(11-20) InAlPAs surface (R3m), thickness t = 8.1 Å / PET-OMat-S (machine-learned potential) / specific surface energy 0.6 J/m^2
(11-20) NiAs-type nickel monotelluride surface (P6_3/mmc), thickness t = 6.0 Å / r²SCAN / specific surface energy 0.5 J/m^2
GaAl2 (Immm), (001) surface, 17.4 Å film / GGA-PBE / specific surface energy 0.9 J/m^2
MnP-type PdSi (Pnma), (100) surface, 13.9 Å film / MACE-MPA-0 (machine-learned potential) / specific surface energy 1.5 J/m^2
(001) FeB-type hafnium monosilicide surface, thickness t = 7.9 Å / revPBE (remark: doubtful: it includes the strain energy of another functional's geometry) / specific surface energy 2.2 J/m^2
(100) WMoN surface (I-4m2), thickness t = 4.2 Å / rSCAN (remark: doubtful: it includes the strain energy of another functional's geometry) / specific surface energy 2.0 J/m^2
CoNiSi4 (P4/mmm), (101) surface, 12.3 Å film / GGA-PBEsol / specific surface energy 1.6 J/m^2
(11-20) HfWN2 surface (P-6m2), thickness t = 5.8 Å / GGA-PBE (remark: doubtful: it includes the strain energy of another functional's geometry) / specific surface energy 2.5 J/m^2
(100) yttrium nickel borocarbide surface (I4/mmm), thickness t = 7.0 Å / PET-OMat-S (machine-learned potential) / specific surface energy 2.0 J/m^2
(010) Na2ZnGeO4 surface (C2/m), thickness t = 4.5 Å / GGA-PBE / specific surface energy 0.9 J/m^2
PdAuIn4Sb4 (C222), (010) surface, 5.9 Å film / GGA-PBEsol / specific surface energy 0.5 J/m^2
(001) rutile manganous fluoride surface, thickness t = 6.6 Å / PBEsol+U (remark: not the ground state) / specific surface energy 0.8 J/m^2
W2Cr5 (C2/m), (110) surface, 12.0 Å film / optB88-vdW (remark: doubtful: it includes the strain energy of another functional's geometry) / specific surface energy 3.5 J/m^2
(11-20) InGa2AsSb2 surface (P3m1), thickness t = 6.6 Å / GGA-PBE / specific surface energy 0.4 J/m^2
(110) B2 RuTi surface, thickness t = 8.6 Å / GGA-PBE (remark: doubtful: it includes the strain energy of another functional's geometry) / specific surface energy 2.6 J/m^2
(11-20) ScAlN2 surface (P3m1), thickness t = 6.7 Å / PET-OMAD-S (machine-learned potential) / specific surface energy 1.5 J/m^2
(100) PdNiGe2 surface (Pmn2_1), thickness t = 3.6 Å / GGA-PBEsol (remark: doubtful: it includes the strain energy of another functional's geometry) / specific surface energy 1.3 J/m^2
(11-20) Ge2SiC surface (R3m), thickness t = 7.1 Å / LDA / specific surface energy 1.1 J/m^2
C54 TiSi2 (Fddd), (001) surface, 4.3 Å film / RPBE (remark: doubtful: it includes the strain energy of another functional's geometry) / specific surface energy 1.7 J/m^2
(100) Hf2Mo2CN surface (Cmmm), thickness t = 3.5 Å / PET-OMat-S (machine-learned potential) / specific surface energy 1.9 J/m^2
(11-20) Na3LiS4 surface (P-6m2), thickness t = 10.8 Å / LDA (remark: doubtful: it includes the strain energy of another functional's geometry) / specific surface energy 0.5 J/m^2
In2GaP3 (I-4m2), (100) surface, 4.1 Å film / PBE+D3(BJ) (remark: doubtful: it includes the strain energy of another functional's geometry) / specific surface energy 0.7 J/m^2
costibite CoSbS (Pmn21), (100) surface, 8.9 Å film / GGA-PBE (remark: doubtful: it includes the strain energy of another functional's geometry) / specific surface energy 1.1 J/m^2
TaNbAsP (Imm2), (010) surface, 5.1 Å film / GGA-PBE (remark: doubtful: it includes the strain energy of another functional's geometry) / specific surface energy 2.5 J/m^2
Cu3Al (Pmmn), (100) surface, 8.5 Å film / PET-OMat-S (machine-learned potential) / specific surface energy 1.4 J/m^2
(001) Ta2NbGe6 surface (C222), thickness t = 13.6 Å / GGA-PBEsol (remark: doubtful: it includes the strain energy of another functional's geometry) / specific surface energy 2.1 J/m^2
(0001) D019 WIr3 surface (P6_3/mmc), thickness t = 11.0 Å / rev-vdW-DF2 (remark: doubtful: it includes the strain energy of another functional's geometry) / specific surface energy 3.1 J/m^2
(010) Cd3Zn2Se4Te surface (Cm), thickness t = 6.5 Å / SCAN (remark: doubtful: it includes the strain energy of another functional's geometry) / specific surface energy 0.4 J/m^2
low quartz (silicon(IV) oxide), (0001) facet, thickness t = 5.5 Å / LDA / specific surface energy 2.8 J/m^2 [measured: SiO2 (quartz, P3121): mean surface energy = 0.78 J/m² (powder)]
trigonal Te (P3121), (0001) surface, 4.0 Å film / GGA-PBEsol (remark: doubtful: it includes the strain energy of another functional's geometry) / specific surface energy 0.5 J/m^2
lautite (CuAsS) (Pnma), (001) surface, 8.1 Å film / GGA-PBE (remark: doubtful: it includes the strain energy of another functional's geometry) / specific surface energy 0.9 J/m^2
MgZrRuIn (P4mm), (110) surface, 11.6 Å film / PET-OMat-S (machine-learned potential) / specific surface energy 1.3 J/m^2